At the DFT-PBE level, an iodine-for-tellurium substitution (I$_{\mathrm{Te}}$) in trigonal BaCd$_{2}$CTe in P3m1, #156 (sublattice concentration 1/6) shows a substitution energy E$_{sub}$ of 0.3 eV. According to r2SCAN+rVV10, an arsenic-for-phosphorus substitution (As$_{\mathrm{P}}$) (next to 6 Mn and 3 Ni) in hexagonal MnNiP in P$\bar{6}$2m, #189 (sublattice concentration 1/9) (remark: doubtful: it includes the strain energy of another functional's geometry) has a substitution energy E$_{sub}$ of 0.9 eV. At the DFT (LDA) level, a germanium-for-tin substitution (Ge$_{\mathrm{Sn}}$) in ilmenite-type zinc tin trioxide in R$\bar{3}$, #148 (sublattice concentration 1/8) (remark: doubtful: it includes the strain energy of another functional's geometry) shows a substitution energy E$_{sub}$ of -0.5 eV. At the PET-OMAD-S (machine-learned potential) level, a tin-for-tantalum substitution (Sn$_{\mathrm{Ta}}$) in tetragonal HfTaNb$_{2}$C$_{4}$ in P4/mmm, #123 (sublattice concentration 1/4) shows a substitution energy E$_{sub}$ of 5.3 eV. At the DFT-PBEsol level, S substituting for Se in Hg4Te3Se in P-43m (1 in 4) shows a substitution energy E$_{sub}$ of 0.2 eV. According to MACE-MPA-0 (machine-learned potential), a carbon-for-boron substitution (C$_{\mathrm{B}}$) in AlB2-type yttrium diboride (sublattice concentration 1/16) has a substitution energy E$_{sub}$ of 0.5 eV. At the r2SCAN+D3(BJ)-ATM level, an arsenic-for-antimony substitution (As$_{\mathrm{Sb}}$) (site 1 of 7) in monoclinic Ga$_{4}$Al$_{3}$Sb$_{7}$ in Cm, #8 (sublattice concentration 1/21) (remark: doubtful: it includes the strain energy of another functional's geometry) shows a substitution energy E$_{sub}$ of -0.6 eV. According to MACE-MPA-0 (machine-learned potential), a bismuth-for-tin substitution (Bi$_{\mathrm{Sn}}$) in orthorhombic ordered Sn$_{0.125}$Ge$_{0.875}$ in Pmm2, #25 (sublattice concentration 1/4) has a substitution energy E$_{sub}$ of 0.6 eV.